As dangling bond (backed by one Al, one Ga and one In) with added F near the interface of Al2O3 on As-terminated In0.5Ga0.5As(001), depth 0.8 Å in In0.5Ga0.5As from interface 2, between its lower As-terminated (001) face and Al2O3 by HISS (remark: one site in one model; one charge is only metastable; a lower structure may be missing; the passivant doesn't stay bonded at the defect; the defect moves or rebonds away from this site; a nearby site is lower; a lower state of another sort isn't counted; the same calculation in HSE06 missed its lab check) -> transition level above valence band of In0.5Ga0.5As (0/-1) -0.57 eV